First-principles data

a-InGaZnO4 obtained at a quenching rate of 3 K ps⁻¹, In atom (bonded to 5 O at 2.02 to 2.18 Å), non-defective cell, melt-quench realization 8 by r2SCAN with semicore states (remark: such values missed their lab check, which had only other elements; a learned potential made the glass) -> quadrupole coupling C_Q of ¹¹⁵In 383 MHz
the reactant complex of the gas-phase reaction SiCl3(CH2CH2CH3) + Si(O)(OSiH3)3 → SiCl3(CH2CHCH3) + Si(OH)(OSiH3)3, doublet; second reactant: a molecular model of a non-bridging oxygen, which is an Si-O radical; surface modeled: silica by ωB97M-V//ωB97X-D3(BJ) (remark: not checked against measurements) -> enthalpy at 298 K relative to the separated reactants -26.7 kJ/mol
the gas-phase dissociative electron attachment e⁻ + COS → CO + S⁻ by ωB97M-V//ωB97X-D3(BJ) (remark: not checked against measurements) -> thermochemical threshold energy at 0 K 1.07 eV
reaction 7/6 Al(CH3)3(g) + TiI4(g) → TiAl(s) + 1/6 AlI3(g) + 7/2 CH3I(g) by rev-vdW-DF2 (remark: this method missed its lab check, putting depositions too far uphill) -> electronic reaction energy 3.17 eV, reaction free energy with each gas at 1 bar (200 °C) 2.57 eV, reaction free energy with each gas at 1 bar (300 °C) 2.44 eV, reaction free energy with each gas at 1 bar (400 °C) 2.32 eV
H⁻ production by DEA to gas-phase SiH2F with SiHF as the neutral fragment by ωB97M-V//ωB97X-D3(BJ) (remark: not checked against measurements) -> thermochemical threshold energy at 0 K 1.55 eV
amorphous SiO2 film surface with an areal OH density of 4.1/nm², Mo(CO)6 adsorbed on a full inhibitor layer of butyl(dimethylamino)dimethylsilane (bound by SiMe2(nBu)(NMe2) + H* → SiC6H15* + C2H7N; 2.1 per nm²), less one molecule per cell,, cell footprint 1.45 nm², gas pressure set to 10 Pa by transition-state theory on ωB97M-V//r2SCAN+rVV10 (remark: not checked against measurements; one patch of a glass that a learned potential made; the slab has a lower form; with estimated vibrations) -> log10 of the equilibrium fractional coverage by the intact molecule, ignoring reactions (250 °C) -7.6
the gas-phase ion-pair formation e⁻ + CoMe(CO)3 → CoMe(CO)2⁻ + CO⁺ + e⁻ by r2SCAN-D4//ωB97X-D3(BJ) (remark: not checked against measurements; the double hybrid and the other functionals disagree; a ground state's spin is unsure) -> thermochemical threshold energy at 0 K 13.77 eV
amorphous In-Zn-O with In:Zn = 2:1, H on metal at an O vacancy holding two H (charge 0) by HSE06 on r2SCAN geometries (remark: such values missed their lab check, which had only other elements; a learned potential made the glass; some sites aren't minima in HSE06) -> size of the quadrupole coupling C_Q of ²H (mean over 4 sites) 0.059 MHz, size of the quadrupole coupling C_Q of ²H (lowest of 4 sites) 0.047 MHz, size of the quadrupole coupling C_Q of ²H (highest of 4 sites) 0.079 MHz, scatter (1σ) of the size of the quadrupole coupling C_Q of ²H (over 4 sites) 0.014 MHz
BaAu2Sn2 in P4/nmm, tetragonal, cell and coordinates from the r²SCAN meta-GGA by PBEsol -> ballistic conductance per area (across the (001) plane) 0.285 ×10¹⁵ S/m², ballistic conductance per area (across the (100) plane) 0.542 ×10¹⁵ S/m², ballistic conductance per area (across the (110) plane) 0.526 ×10¹⁵ S/m², ballistic conductance per area (across the (101) plane) 0.522 ×10¹⁵ S/m², ballistic conductance per area (across the (111) plane) 0.515 ×10¹⁵ S/m²
zinc at the coincidence interface joining Cu(111) to a graphene bilayer, most stable site, one solute atom per 0.66 nm², matched at 12:13 surface cells, rotated by 16.1°, graphene strained by -1.5% and -1.5% by r2SCAN+rVV10 (remark: an idealized interface, with no sites tried inside the graphene) -> shortest Zn-Cu distance from the solute 2.53 Å, shortest Zn-C distance from the solute 3.22 Å, Bader charge of the Zn solute 0.21 e, Voronoi volume of the Zn solute 14.7 Å³
clean 2×1 reconstruction of Si(001), using a four-dimer slab cell, reaction Ge2H6(g) → GeH3* + GeH3* (dissociative adsorption; the two halves go to facing atoms of two dimer rows) at whichever two nearby dimer atoms give the lowest path (bare Si and bare Si), surface supercell of 1.18 nm² by transition-state theory on rev-vdW-DF2//r2SCAN+rVV10 (remark: r2SCAN+rVV10 missed its lab check on barriers; a spin crossing wasn't calculated; a state with two lone dangling bonds may have a lower, spin-polarized form) -> log10 of the rate of crossing the barrier in s⁻¹ (from the gas at 1 Torr, per free site, 400 °C) 1.8, log10 of the rate of crossing the barrier in s⁻¹ (from the gas at 1 Torr, per free site, 600 °C) 1.8, log10 of the rate of crossing the barrier in s⁻¹ (from the gas at 1 Torr, per free site, 800 °C) 1.9, log10 of the rate of crossing the barrier in s⁻¹ (from the gas at 1 Torr, per free site, 1000 °C) 2.0, log10 of the rate constant of crossing the barrier in s⁻¹ (from the adsorbed state, 400 °C) 8.3, log10 of the rate constant of crossing the barrier in s⁻¹ (from the adsorbed state, 600 °C) 9.3
SiN_ads → N_ads + Si_ads on the (211) surface of iridium by optB88-vdW//rev-vdW-DF2 (remark: not checked against measurements) -> reaction energy (each species adsorbed separately) -0.55 eV
Zn at the (20-21)[1-210] symmetric tilt grain boundary in hcp Ru, substituting for Ru 2.2 Å from the boundary plane, one solute atom per 0.72 nm² by r²SCAN (remark: this method missed its lab check) -> segregation energy from a substitutional site in bulk Ru (negative if bound) -0.33 eV
clean (100)-oriented TiN surface, reaction Ru(tmm)(CO)3 → Ru(tmm)(CO)2* + CO* (Ru(tmm)(CO)3 = tricarbonyl(trimethylenemethane)ruthenium) at a full inhibitor layer of CF3COOH (bound by CF3COOH → C2O2F3* + ½ H2; 5.6 per nm²), cell footprint 1.78 nm², gas pressure set to 10 Pa by transition-state theory on rev-vdW-DF2//r2SCAN+rVV10 (remark: not checked against measurements; from a constrained structure, not a true saddle; its electronic state is in doubt; the final products' energy is unknown; with estimated vibrations) -> log10 of the net rate per site in s⁻¹, ignoring competing reactions (150 °C) -73.3, log10 of the net rate per site in s⁻¹, ignoring competing reactions (250 °C) -59.7, log10 of the net rate per site in s⁻¹, ignoring competing reactions (350 °C) -50.5
Pd2Al3 in P-3m1, trigonal, Pd_Al-V_Al pair by r²SCAN (remark: this method missed its lab check on diffusion in compounds; its lowest form is 2 × Al vacancy plus Pd interstitial; a lower path may exist) -> migration barrier (in the basal plane) 1.31 eV, activation energy of diffusion, formation plus migration (in the basal plane, stoichiometric crystal at 300 °C) 5.40 eV, migration barrier counted from the lowest metastable state on its path (in the basal plane) 0.92 eV, saddle-point energy relative to the unreconstructed defect (in the basal plane) 0.97 eV, migration barrier (along c) 1.25 eV, activation energy of diffusion, formation plus migration (along c, stoichiometric crystal at 300 °C) 5.33 eV
amorphous In-Ga-O with In:Ga = 1:1, Ga atom (neighbours O at 1.82, 1.84, 1.86 and 1.89 Å; nearest metal Ga at 2.82 Å; 2.3 Å from the defect) at interstitial H (charge 0; as H on metal; nearest metals In at 1.9 Å, Ga at 2.3 Å, In at 2.5 Å, Ga at 2.9 Å and In at 3.1 Å) by LAK on r2SCAN geometries (remark: a learned potential made the glass; the structure isn't a minimum in HSE06; this form is never the stable one in HSE06) -> net s spin on the atom (in its PAW sphere) -0.004 electrons, net p spin on the atom (in its PAW sphere) -0.007 electrons, net d spin on the atom (in its PAW sphere) 0.000 electrons
a-InGaZnO (In:Ga:Zn = 1:1:2), O atom (bonded to 2 In and 1 Zn; 3.12 Å from the defect) at an O vacancy holding two H (charge +2; as one H on metal and a hydroxyl; the missing O was bonded to 2 In and 2 Zn; nearest metals Zn at 1.8 Å, In at 2.1 Å, In at 2.4 Å, Zn at 3.0 Å and Ga at 3.4 Å) by r²SCAN (remark: such values missed their lab check; a learned potential made the glass) -> quadrupole coupling C_Q of ¹⁷O 5.61 MHz, field-gradient asymmetry η 0.43
the gas-phase dissociation SnMe(OH)3⁺ → SnMe(OH)2⁺ + OH by ωB97M-V//ωB97X-D3(BJ) (remark: not checked against measurements) -> dissociation energy at 0 K 1.15 eV
Cu adatom at a close-packed Rh(100) step by transition-state theory on RPBE with PBEsol's prefactor (remark: the same calculation in r2SCAN+rVV10 missed its lab check on barriers) -> rate per path of hopping along the step's foot (25 °C) 310000 s⁻¹, rate per path of hopping along the step's foot (100 °C) 8.6e+06 s⁻¹, rate per path of hopping along the step's foot (250 °C) 3.8e+08 s⁻¹, rate per path of hopping along the step's foot (400 °C) 3.2e+09 s⁻¹
gaseous Se(OMe)2, name: dimethoxoselenium by ωB97M-V without VV10//ωB97X-D3(BJ) -> dipole moment 0.54 D
gas-phase dissociative electron attachment e⁻ + SiEt → Si + C2H5⁻ by CCSD(T)//ωB97X-D3(BJ) (remark: not checked against measurements) -> thermochemical threshold energy at 0 K 3.00 eV
a-InGaZnO (In:Ga:Zn = 1:2:1), O atom (bonded to 2 Ga and 1 Zn; 2.70 Å from the defect) at an O vacancy (charge +2; the missing O was bonded to 1 In and 2 Ga; nearest metals In at 1.8 Å, Ga at 2.1 Å, Ga at 2.9 Å, Zn at 3.2 Å and Ga at 3.3 Å) by LAK on r2SCAN geometries (remark: such values missed their lab check; a learned potential made the glass) -> quadrupole coupling C_Q of ¹⁷O 5.02 MHz
fluorinated β-Ga2O3(010) with 11.6 F/nm², ligand transfer F* + SiCl4 → Cl* + SiFCl3, which hands Cl to a top Ga atom (originally bonded to 3 F and 2 O), cell area 1.37 nm² by rev-vdW-DF2//r2SCAN+rVV10 (remark: not checked against measurements; the surface is metastable, as it has a lower form) -> adsorption energy before reaction (negative if bound) -0.51 eV, reaction energy (from the separated reactants to the adsorbed products, before desorption) -0.61 eV
graphite cut parallel to the (0001) plane, one impact of a neutral 5 eV Ar atom, incidence angle 60° from the surface normal, impact parameters 1.79 and 1.37 Å to two top-layer C atoms, slab at 0 K by RPBE molecular dynamics (remark: not checked against measurements; the slab relaxed to another structure in this functional; one trajectory, not a mean) -> number of the slab's bonds left broken 0.00
interstitial O in amorphous In-Ga-Zn-O with an In:Ga:Zn atomic ratio of 10:1:1, site where the 0 charge state forms a peroxide anion, each O coordinated to two In, at 2.18 and 2.26 Å for one O and 2.16 and 2.22 Å for the other by HISS (remark: a learned potential made the glass; not checked against measurements, and a related check on crystals missed; one site in one model) -> transition level below conduction band (0/-2) 0.87 eV, transition level above valence band (0/-2) 2.11 eV
dititanium nitride in P42/mnm, tetragonal, nickel in an interstitial position by PBEsol on r2SCAN geometries (remark: not checked against measurements) -> solution energy (against bulk Ni) 2.44 eV
atomic Br adsorbed on bare cubic TaN(100), distorted, 0.65/nm² coverage by rev-vdW-DF2 (remark: the same calculation in r2SCAN+rVV10 missed its lab check; the thin slab distorts; the surface is metastable, as it has a lower form) -> adsorption energy (negative if bound) -3.85 eV, adsorption energy (against half a free Br2 molecule) -2.61 eV
OSG (SiCOH) with two methyl groups per three Si atoms (modeled as Si27C18O45H54), reaction Si-CH3 + HCl → Si-Cl + CH4 of one molecule with one Si-CH3 bond, precursor complex at one representative site, r(Si–C) = 1.85 Å, first shell of attacked Si: 3 O + 1 C, of leaving C: 3 H + 1 Si, at 108°, 112° and 113° from the C–Si bond by r2SCAN+rVV10 (remark: the glass is a bond-switching model) -> distance from the attacked Si to the leaving C 1.85 Å, distance from the attacked Si to the molecule's Cl 3.73 Å, distance from the molecule's Cl to the transferred H 1.31 Å, distance from the leaving C to the transferred H 2.99 Å
the reaction EtCpH* → (EtCp)* + H* on Mo(110), EtCpH: 1-ethylcyclopentadiene by harmonic transition-state theory on rev-vdW-DF2 (remark: this method missed its lab check on barriers) -> log10 of the forward rate constant in s⁻¹ (200 °C) 11.5, log10 of the forward rate constant in s⁻¹ (300 °C) 11.8, log10 of the forward rate constant in s⁻¹ (400 °C) 12.0, log10 of the backward rate constant in s⁻¹ (300 °C, per site at unit coverages) 4.2, log10 of the reaction probability per collision from the gas (300 °C) 0.0
the gas-phase dissociation SiF4(PMe3)⁻ (in loosely held pieces) → SiF4⁻ + PMe3 by ωB97M-V//ωB97X-D3(BJ) (remark: not checked against measurements; the ion is at best metastable; a dipole-bound anion wouldn't show in this basis) -> dissociation energy at 0 K 0.28 eV
aqueous conversion of [Ge(C4H3O6)(OH)3]²⁻ (trigonal bipyramidal, singlet, ligand bound by 1 alcohol O and 1 carboxyl O, protonated at alcohol O) to [Ge(C4H3O6)(OH)3(H2O)]²⁻ (octahedral, singlet, ligand bound by 1 alcohol O and 1 carboxyl O, protonated at alcohol O), balanced by liquid water; ligand, in any protonation state: L-tartrate by r2SCAN-D4/SMD//B3LYP-D4 with no outer waters (remark: not checked against measurements) -> standard Gibbs energy change at 25 °C 24.8 kJ/mol
LN in R3c, rhombohedral, structure type LiNbO3, tensile axis ∥ [10-11], other σij = 0 by r²SCAN (remark: the structure may change to another form before the highest stress; past the first instability in r2SCAN) -> transverse strain (along [-12-10], at 22.5% tensile strain) -0.6 %